| Formula | Space group | Case | Functional | Remark | Result |
|---|---|---|---|---|---|
| dried a-SiO2 slab with a free OH coverage of 1.4 nm⁻² and strained Si exposed at the surface | - | C atom (bonded to 3 H and C) of intact adsorbed BuPO3H2, areal coverage of 0.69 per square nanometer | PBEsol ΔSCF on r²SCAN+rVV10 geometries | not checked against measurements; one small patch, and a learned potential made the glass; the surface is metastable, as it has a lower form; at best metastable, as a reacted form is lower | core-level C 1s binding-energy shift (relative to C bonded to 3 H and C in gaseous BuPO3H2) 0.16 eV |
| amorphous In-Ga-Zn oxide (In:Ga:Zn = 1:2:1) | - | Ga atom (neighbours O at 1.85, 1.86, 1.88 and 2.28 Å; H at 1.66 Å; nearest metal Ga at 2.87 Å; 1.66 Å from the defect) at an O vacancy holding two H (charge 0; as two H on metals; the missing O was bonded to 1 In, 2 Ga and 1 Zn; nearest metals Zn at 1.9 Å, Ga at 2.0 Å, In at 2.2 Å, Ga at 3.0 Å and Ga at 3.2 Å) | HSE06 on r²SCAN geometries | such values missed their lab check; a learned potential made the glass; includes a lasting rearrangement of the glass | C_Q (e²qQ/h) of ⁷¹Ga 9.1 MHz; electric field gradient asymmetry parameter 0.56 |
| amorphous InGaZnO4 surface with an OH density of 6.9 nm⁻² | - | reaction O-[C3H9Si]* + HfCl4 → O-HfCl3* + [C3H9Si]Cl at a full inhibitor layer of (dimethylamino)trimethylsilane (bound by SiMe3(NMe2) + H* → SiC3H9* + C2H7N; 3.4 per nm²), less one molecule per cell,, in-plane cell area 1.16 nm², pressure of the gas 10 Pa | transition-state theory on r²SCAN+rVV10 | not checked against measurements; one patch of a glass that a learned potential made; the slab has a lower form; with estimated vibrations | log10(A / s⁻¹) for the reaction from the adsorbed state at 250 °C 11.8; log10(k/s⁻¹) from the adsorbed state at 250 °C 1.6 |
| gaseous GaMe3(OMe2)⁻ | - | doublet, in loosely held pieces, anion of: (dimethyl ether)trimethylgallium | ωB97X-D3(BJ) | the ion is at best metastable | Hirshfeld charge of the gallium atom 0.03 e; Ga Hirshfeld spin population 0.73 |
| layered hexagonal AlN, held flat | - | epitaxially strained to the (0001) plane of the wurtzite phase at +3% biaxial strain | PBEsol | not checked against measurements | energy relative to the wurtzite film 183.5 meV per formula unit |
| a single Ti adatom on bare β-Si3N4(0001) | - | including any reaction with the surface | HSE06+D3(BJ)//r²SCAN+rVV10 | the same calculation in r2SCAN+rVV10 missed its lab check; it reacts with the surface, and a lower structure may well be missing; the surface is metastable, as it has a lower form | adatom binding energy E_b, free-atom reference (positive = bound) 6.34 eV |
| reaction Ru(acac)3* + H* → Ru(acac)2* + Hacac* on Ru(10-15) | - | Hacac: acetylacetone (enol), acac: acetylacetonate | optB88-vdW//rev-vdW-DF2 | the same calculation in rev-vdW-DF2 missed its lab check; a lower path, on which other bonds change too, may exist; the barrier may be far too high, as the path may not begin at the reactant's lowest pose; only an estimate, as no saddle converged | ΔE‡ from the separately adsorbed reactants 2.05 eV |
| hydroxylated α-Al2O3(0001), with 15.3 bridging OH per nm² | - | ordered monolayer of the aminosilane C16H21NSi (O-H* + R-SiMe2(NMe2) → O-SiMe2R* + HNMe2, R = biphenyl-4-yl), 3.41 molecules per nm², 2 per cell | rev-vdW-DF2 | this kind of calculation missed its lab check; such tilts were far too large; includes a rearrangement of the surface | mean θ_tilt (tail axis to surface normal) 28.5 deg |
| clean Mo(110) surface | - | reaction AlMe3 → C3H8Al* + H* (by C-H scission; AlMe3 = trimethylaluminium), 1.12 nm² periodic slab model | r²SCAN+rVV10 | this method missed its lab check on barriers; a lower path may exist; a lower, reacted state exists | transition-state energy relative to the adsorbed state 0.53 eV |
| Ge–Ge bond rupture on OH⁻ attack in aqueous medium (germanium represented by the cluster Ge(GeH3)(OH)2–GeH3) | - | microsolvated by 3 extra waters, 1 mol/L etchant, associative route | LC-ωPBE-D3(BJ)/SMD//B3LYP-D4 | this method missed its lab check; ωB97M-V's barriers for Ge and SiGe are far above those from measured etch rates | Gibbs energy of activation at 25 °C taken as the largest increase from the reactants or any preceding minimum 87.2 kJ mol⁻¹; log10 k (Eyring, per bond, k in s⁻¹, 25 °C, 1 M etchant) -2.5 |
| the gas-phase dissociative electron attachment e⁻ + PO → P⁻ + O | - | - | CCSD(T)//ωB97X-D3(BJ) | not checked against measurements | thermochemical onset at 0 K 5.31 eV |
| anatase TiO2(001) hydroxylated to 4.7 terminal OH groups/nm² | - | Cl atom (in Cl3Hf; bonded to Hf; Cl-Hf 2.34 Å) of the adsorbed product of the step O-H* + HfCl4 → O-HfCl3* + HCl, areal coverage of 0.78 per square nanometer | HSE06 ΔSCF on r²SCAN+rVV10 geometries | not checked against measurements; the real surface's full reconstruction is left out; the product may have lower forms | Cl 2p3/2 binding energy shift relative to Cl bonded to Hf in gas-phase HfCl4 -1.57 eV |
| isolated Cu_ad on Ir(111) (biaxial tension, ε = 3%) | - | - | PBEsol | the same calculation in r2SCAN+rVV10 missed its lab check on metal adatoms | adsorption energy relative to the free atom (negative = bound) -3.703 eV |
| mono-Cl-terminated Si(100)-(2×1) (one Cl bonded to each dimer atom) | - | etch step (*Ge)2SiCl2 + HCl(g) → (*Ge)SiCl3 + *GeH (HCl breaking the Si-Ge back bond; once the site has reacted with 1 Cl2; Ge in place of three of the site's Si neighbours), in-plane supercell area: 1.18 nm2 | HSE06-D3(BJ)//r²SCAN+rVV10 | r2SCAN+rVV10 missed its lab check on barriers; a lower path may exist; includes the strain of a crowded layer | intrinsic barrier from the adsorbed state 1.88 eV; relative energy of the transition state, with the separated reactants as zero 1.70 eV; backward reaction barrier 1.76 eV; overall barrier height, max(E_j − E_i) for state j after state i 1.88 eV |
| oxygen vacancy (V_O) in amorphous indium gallium oxide with In:Ga = 3:1 | - | model 1 (180 atoms/cell) | DD-PBE0 | a learned potential made the glass; not checked against measurements; corrected for the glass's own relaxation | CTL (+2/0) depth from the CBM, most stable site at each charge -0.10 eV |
| bare RuAl(110) | - | N atom (bonded to 2 H, and to 2 Ru of the surface) of intact adsorbed NH2, coverage 1.00 per nm² | r²SCAN ΔSCF on r²SCAN+rVV10 geometries | its lab check passed, but had no case like this | N 1s core-electron binding energy (CEBE) from E_F on a scale anchored to one measured line 398.37 eV |
| RuO4 on hydroxylated bixbyite Y2O3(111) with 3.1 bridging OH per nm² | - | 0.52 intact molecules per nm² | r²SCAN+rVV10 | not checked against measurements; the gap nearly closes, so it's sensitive to the cell and method | E_ad (negative values indicate attraction to the surface) -1.60 eV |
| amorphous Ga-Zn oxide (Ga:Zn = 1:2) | - | Zn atom (bonded to 4 O at 1.94 to 2.14 Å), defect-free, quenched sample 2 | r²SCAN with semicore states | such values missed their lab check; a learned potential made the glass | C_Q(⁶⁷Zn) 26.5 MHz |
| substrate-free ZrO2 film 3 cation layers thick, cut parallel to the (111) plane of the monoclinic P21/c crystal | - | 4 H2O(ads) per side per cell, cell area 49 Å² | r²SCAN+rVV10 | not checked against measurements; sensitive to the arrangement of H | magnitude of the vacuum potential step across the slab 0.00 eV; ionisation energy change ΔIE from the bare film (bulk band-edge reference, two-face average) -0.85 eV |
| interstitial H in amorphous Ga-Zn oxide (Ga:Zn = 5:1) | - | charge -1, with H bonded to Zn at 1.68 Å, Ga at 1.73 Å, and 2.53 Å from the nearest O | r2SCAN | a learned potential made the glass; this method's wavenumbers just missed their lab check | ω_max of H (harmonic) 1465 cm⁻¹; Bader atomic charge of H -0.46 e |
| SiCl4* → SiCl3* + Cl* on Si-terminated C54-TiSi2(111) (8.8 preadsorbed Si/nm²) | - | periodic surface cell of 1.36 square nanometres | r²SCAN+rVV10//rev-vdW-DF2 | the same calculation in rev-vdW-DF2 missed its lab check on clean surfaces' barriers; DFT didn't follow the whole path; it binds differently on the clean surface | TS energy shift, covered minus clean surface, gas-referenced 0.02 eV |
| amorphous phosphosilicate with a 1:8 phosphorus-to-silicon atom ratio (represented by Si32P4O74) | - | reaction P=O + NH3 → P(NH2)-OH of one molecule with one P=O bond, bond with min. E_TS among those tested | r²SCAN on r²SCAN+rVV10 geometries | barely checked against measurements; the glass is a bond-switching model; probably about 0.2 eV too low, to judge by coupled cluster on molecules; includes the molecule's move from another atom, where it may react more easily | activation energy relative to the molecule's lowest-energy state next to the bond 1.63 eV |
| baddeleyite-type HfO2 | - | point defect La_Hf, charge +2, spin 3/2, about C1 symmetry, nucleus: Hf with 7 O at 2.05 to 2.18 Å, 7.05 Å from the atom with the most spin | PBEsol on HSE06 geometries | a lower, rearranged state exists; the isotropic part lacks core polarization | ¹⁷⁷Hf isotropic hyperfine parameter a_iso -6.39 MHz; axial part (A∥ − A_iso)/2 of the ¹⁷⁷Hf hyperfine tensor 0.14 MHz |
| regular hafnium-oxygen bond near the interface of amorphous HfO2 on amorphous InGa3Zn2O8 | - | 3.0 Å into the amorphous HfO2 from interface 1, total charge 0, reaction: Hf-O + H2 → Hf-H + H-O | r2SCAN | one path at one site in one model; not checked against measurements | apparent reaction barrier measured from the isolated neutral site and gaseous H2 1.66 eV |
| amorphous In-Ga-Zn oxide (In:Ga:Zn = 2:1:1) | - | In atom (with a share of the trapped electrons; neighbours O at 2.10, 2.15, 2.15 and 2.18 Å; nearest metal In at 2.91 Å; 1.9 Å from the defect) at an O vacancy (charge 0; the missing O was bonded to 4 In; nearest metals In at 1.9 Å, In at 2.2 Å, In at 2.6 Å, In at 2.7 Å and Zn at 3.2 Å) | r²SCAN ΔSCF | not checked against measurements; a learned potential made the glass | In 3d core-level binding energy shift relative to the In average in the defect-free film -0.41 eV |
| NiSi | Pnma | free-standing 0.74 nm diameter [001] nanowire, 20 atoms per repeat, as Ni10Si10 | r2SCAN | this method missed its lab check on elements' work functions; partly reconstructed from the ideal cut | Φ 4.66 eV |
| CuAl2 | I4/mcm | point defect V_Cu | PBEsol | the same calculation in r2SCAN missed its lab check on diffusion in compounds | effective E_f of the defect in stoichiometric material at 300 °C 0.84 eV |
| ZrN | Fm-3m | Co diffusing by the vacancy mechanism, N-substitutional, in a pair with V_N, rich limits at Δμ_i = 0 or zero vacancy formation energy, whichever is reached first, without other compounds | RPBE on r²SCAN geometries | the same calculation in r2SCAN missed its lab check; diffusion in real samples may be far faster | Q with thermal equilibrium vacancies (Zr-rich limit) 2.67 eV; Q with thermal equilibrium vacancies (N-rich limit) 4.64 eV |
| WOI(a) → WO(a) + I(a) on the Si-terminated (112) face of the tetragonal polymorph of WSi2 | - | - | harmonic transition-state theory on r²SCAN+rVV10//rev-vdW-DF2 | the same calculation in rev-vdW-DF2 missed its lab check on barriers; the surface itself rearranges | log10(k_f/s⁻¹) at 200 °C 5.3; log10(k_f/s⁻¹) at 300 °C 6.5; log10(k_f/s⁻¹) at 400 °C 7.4; log10 of the reverse rate coefficient in s⁻¹ per surface site at 300 °C, for unit coverages of the reacting species 8.4 |
| fluorinated β-Ga2O3(010), with 2.9 terminal F and 8.7 bridging F per nm² | - | etch step *GaF3 + HF(g) → *GaF3-F + H (on 1 O) (HF splitting its H-F bond), 1.37 nm² cell | r²SCAN+rVV10 | the surface is metastable, as it has a lower form | dipole change Δμ per cell along the outward surface normal (adsorbed-product state minus starting surface) -0.38 e Å |
| Ca-Hf co-doped wurtzite GaN with 16.7% Ca and 16.7% Hf on the cation sites | - | 0 GPa, one Ga32Ca8Hf8N48 quasirandom supercell, spatially uniform +P to −P switching through P6_3/mmc | LDA | not checked against measurements | energy barrier to polarisation reversal, ΔE_b 218.4 meV per formula unit; energy of the switched state relative to the initial state, with the dopant sites unchanged -3.0 meV per formula unit; half the switched polarization along c 116.4 μC/cm² |
| gas-phase reaction SiCl3(CH2CH2CH3) + SiH3OSiOSiH3 → SiCl(OSiH3)2(SiCl2(CH2CH2CH3)) | - | second reactant: a molecular model of a twofold Si, which is a silylene; surface modeled: silica | transition-state theory with Eckart tunneling on ωB97M-V//ωB97X-D3(BJ) | not checked against measurements | log10 P_rxn (per collision, T = 100 °C, high-pressure limit) -14.2; log10 P_rxn (per collision, T = 200 °C, high-pressure limit) -12.6; log10 P_rxn (per collision, T = 300 °C, high-pressure limit) -11.5; log10 P_rxn (per collision, T = 400 °C, high-pressure limit) -10.8 |